Calculated properties

Ag1 Ga10 La2 in C2/m by LDA => N(E) within ~0.4 eV of E<sub>F</sub> 0.301 states/eV per atom
Ir1 Pt8(1 1 0) slab in I4/mmm, thickness t = 17.6 Å by OFR2 => WF 5.60 eV